[DFT (r2SCAN)] CrTiMn₂Te₆ (R3), neutral Te-on-Mn antisite (next to 6 Te and 1 Ti), 30-atom cell: density of states within about 0.4 eV of the Fermi energy = 0.429 states/eV per atom, spin polarization near E_F = 13.90 %, net magnetic moment of the simulation cell (spin only) = 4.076 μB, maximum spin magnetic moment on a single atom = 4.338 μB
[r2SCAN+rVV10] Mn₆CN₂ (P3̄1m), P atom occupying a N lattice site, 1 in 6: density of states within about 0.4 eV of the Fermi energy = 0.517 states/eV per atom, spin polarization near E_F = -14.46 %, net magnetic moment of the simulation cell (spin only) = 46.68 μB, maximum spin magnetic moment on a single atom = 2.737 μB
[DFT (LDA)] W₃NbS₇Se (P3m1), Br atom occupying a Se lattice site, 1 in 4: density of states within about 0.4 eV of the Fermi energy = 0.167 states/eV per atom
[WC] TiPtAl (P63/mmc): density of states within about 0.4 eV of the Fermi energy = 0.758 states/eV per atom
[DFT (LDA)] VNbGe₂Sb₂ (P4mm): density of states within about 0.4 eV of the Fermi energy = 0.389 states/eV per atom
[DFT (r2SCAN)] PtCoBa₂O₆ (Fm3̄m), Cd atom occupying a Co lattice site, 1 in 4 (remark: not the ground state): density of states within about 0.4 eV of the Fermi energy = 0.418 states/eV per atom, spin polarization near E_F = -83.69 %, net magnetic moment of the simulation cell (spin only) = 17 μB, maximum spin magnetic moment on a single atom = 2.936 μB
[r2SCAN+rVV10] TiMnRh2 (P4/mmm): density of states within about 0.4 eV of the Fermi energy = 0.291 states/eV per atom, spin polarization near E_F = 10.07 %, maximum spin magnetic moment on a single atom = 4.136 μB
[DFT (PBEsol)] TiCu₂Te₃, I atom occupying a Te lattice site (next to 3 Cu and 2 Ti) in a sheet, 8.33% I: density of states within about 0.4 eV of the Fermi energy = 0.467 states/eV per atom
[DFT (PBEsol)] SrMg6Zn4 (P-6m2), neutral Zn vacancy (9-fold site), 33-atom cell: density of states within about 0.4 eV of the Fermi energy = 0.399 states/eV per atom
[DFT (LDA)] USiSe (I4/mmm): density of states within about 0.4 eV of the Fermi energy = 1.786 states/eV per atom, spin polarization near E_F = 48.87 %, maximum spin magnetic moment on a single atom = 1.387 μB
[r2SCAN+SOC] MoWNb₂Si₈ (Cmm2), neutral H in an interstitial position, 36-atom cell: density of states within about 0.4 eV of the Fermi energy = 0.239 states/eV per atom
[DFT (LDA)] Ge6Si5C (Pm), As substituting for Si (site 2 of 5), 1 in 10: density of states within about 0.4 eV of the Fermi energy = 0.149 states/eV per atom
[DFT (LDA)] WRuO₅ (Amm2), N atom occupying an O lattice site (next to 1 Ru and 2 W), under -0.75% of biaxial strain in the (100) plane (on the ordered crystal's own axes), 20% N: density of states within about 0.4 eV of the Fermi energy = 0.450 states/eV per atom
[hybrid DFT (HSE06)] GaCu₂RuSc₄ (R3̄m), Sn atom occupying a Ga lattice site, 1 in 4: density of states within about 0.4 eV of the Fermi energy = 0.471 states/eV per atom
[BEEF-vdW] Cu₂LaO₄ (I4₁/a), neutral La-site vacancy, 28-atom cell: density of states within about 0.4 eV of the Fermi energy = 0.326 states/eV per atom, spin polarization near E_F = 9.36 %, net magnetic moment of the simulation cell (spin only) = 0.757 μB, maximum spin magnetic moment on a single atom = 0.080 μB
[hybrid DFT (HSE06)] aluminum diboride (P6/mmm), As atom occupying an Al lattice site, 1 in 18: density of states within about 0.4 eV of the Fermi energy = 0.102 states/eV per atom
[HSE06+D3(BJ)] ZrHf₄Se₅Te₅ (P3m1): density of states within about 0.4 eV of the Fermi energy = 0.149 states/eV per atom
[HISS] Pd2AuZn3 (P4/mmm): density of states within about 0.4 eV of the Fermi energy = 0.238 states/eV per atom
[r2SCAN+D3(BJ)] Al₂Pd (Pnma), Ag atom occupying a Pd lattice site, 1 in 8: density of states within about 0.4 eV of the Fermi energy = 0.221 states/eV per atom
[r2SCAN+SOC] Ir₃Mo₂B₅ (Imm2), neutral B-site vacancy (site 3 of 3), 50-atom cell: density of states within about 0.4 eV of the Fermi energy = 0.349 states/eV per atom
[DFT (r2SCAN)] Cd₄Pt₂Sr (P4₂/mnm), Ni atom occupying a Pt lattice site, 1 in 8: density of states within about 0.4 eV of the Fermi energy = 0.366 states/eV per atom
[DFT (r2SCAN)] Al₄ZnCu₃La₂ (P4̄m2), neutral Zn-on-Cu antisite (4-fold site), 30-atom cell: density of states within about 0.4 eV of the Fermi energy = 0.500 states/eV per atom
[r2SCAN+SOC] CaYS2 (C2/m): density of states within about 0.4 eV of the Fermi energy = 0.341 states/eV per atom
[OFR2] ZrHf₇C₄S₂O₂ (Pm): density of states within about 0.4 eV of the Fermi energy = 0.265 states/eV per atom